Calculations on an O atom (of a hydroxyl; neighbours Ga at 1.89 Å (which has 5 O), In at 2.09 Å (5 O); H at 1.013 Å; 1.01 Å from the defect) at an O vacancy holding two H (charge +2; as one H on metal and a hydroxyl; the missing O was bonded to 2 In and 1 Zn; nearest metals In at 2.0 Å, In at 2.3 Å, Zn at 2.7 Å, Ga at 3.4 Å and Ga at 3.6 Å) in a-InGaZnO4 with r2SCAN (remark: not checked against measurements; a learned potential made the glass; the structure isn't a minimum in HSE06; without the cell's charged background, about 0.2 eV higher per unit of positive charge; with the core hole its sign may differ) yield an O 1s XPS binding energy shift (initial-state approximation) referenced to the mean of all O sites in the defect-free film of 0.50 eV and an initial-state chemical shift of the O 1s XPS binding energy from the same atom's defect-free value of 1.00 eV.
With r2SCAN, we obtain for an O atom (bonded to 1 Ga and 2 Zn; 2.54 Å from the defect) at interstitial H (charge -1; as H on metal; nearest metals Zn at 1.7 Å, In at 1.9 Å, Zn at 2.8 Å, Zn at 2.9 Å and Zn at 3.2 Å) in non-crystalline In–Ga–Zn oxide with [In]:[Ga]:[Zn] = 1:3:6 (remark: not checked against measurements; a learned potential made the glass; usually not the lowest form at this charge; without the cell's charged background, about 0.2 eV higher per unit of positive charge; with the core hole its sign may differ) an O 1s XPS binding energy shift (initial-state approximation) referenced to the mean of all O sites in the defect-free film of -0.02 eV and an initial-state chemical shift of the O 1s XPS binding energy from the same atom's defect-free value of -0.26 eV.
With r2SCAN, we obtain for an O atom (bonded to 1 In, 1 Ga and 2 Zn; 3.92 Å from the defect) at an O vacancy (charge +2; the missing O was bonded to 2 In and 1 Zn; nearest metals Zn at 2.0 Å, In at 2.4 Å, In at 2.5 Å, In at 3.4 Å and In at 3.5 Å) in non-crystalline In–Ga–Zn oxide with [In]:[Ga]:[Zn] = 5:1:3 (remark: not checked against measurements; a learned potential made the glass; without the cell's charged background, about 0.2 eV higher per unit of positive charge; with the core hole its sign may differ) an O 1s XPS binding energy shift (initial-state approximation) referenced to the mean of all O sites in the defect-free film of 0.48 eV and an initial-state chemical shift of the O 1s XPS binding energy from the same atom's defect-free value of 0.20 eV.
Calculations on an O atom (bonded to 1 In and 2 Ga; 2.82 Å from the defect) at an O vacancy holding one H (charge +1; as H on metal; the missing O was bonded to 2 In and 1 Ga; nearest metals In at 1.8 Å, In at 2.0 Å, Ga at 2.8 Å, In at 3.6 Å and Ga at 3.7 Å) in amorphous In-Ga oxide (In:Ga = 1:1) with r2SCAN (remark: not checked against measurements; a learned potential made the glass; includes a lasting rearrangement of the glass; without the cell's charged background, about 0.2 eV higher per unit of positive charge; with the core hole its sign may differ) yield an O 1s XPS binding energy shift (initial-state approximation) referenced to the mean of all O sites in the defect-free film of 0.21 eV and an initial-state chemical shift of the O 1s XPS binding energy from the same atom's defect-free value of -0.04 eV.
Calculations on an O atom (bonded to 3 In and 1 Zn; to 3 In without the defect; 3.92 Å from the defect) at interstitial H (charge -1; as a hydroxyl; nearest metals Zn at 2.4 Å, Zn at 2.5 Å, In at 2.7 Å, Zn at 2.9 Å and Zn at 3.3 Å) in non-crystalline In–Ga–Zn oxide with [In]:[Ga]:[Zn] = 5:1:6 with r2SCAN (remark: not checked against measurements; a learned potential made the glass; it may ionize in a larger cell; metals trap two of the electrons, and in HSE06 such forms are almost never as stable as charge +1; without the cell's charged background, about 0.2 eV higher per unit of positive charge; with the core hole its sign may differ) yield an O 1s XPS binding energy shift (initial-state approximation) referenced to the mean of all O sites in the defect-free film of 0.05 eV and an initial-state chemical shift of the O 1s XPS binding energy from the same atom's defect-free value of 0.19 eV.
With r2SCAN, we obtain for an O atom (bonded to 3 Ga; 2.59 Å from the defect) at interstitial H (charge -1; as H on metal; nearest metals Ga at 1.5 Å, Zn at 1.7 Å, Ga at 2.9 Å, Ga at 3.3 Å and Ga at 3.4 Å) in non-crystalline In–Ga–Zn oxide with [In]:[Ga]:[Zn] = 1:4:1 (remark: not checked against measurements; a learned potential made the glass; usually not the lowest form at this charge; without the cell's charged background, about 0.2 eV higher per unit of positive charge; with the core hole its sign may differ) an O 1s XPS binding energy shift (initial-state approximation) referenced to the mean of all O sites in the defect-free film of 0.01 eV and an initial-state chemical shift of the O 1s XPS binding energy from the same atom's defect-free value of -0.14 eV.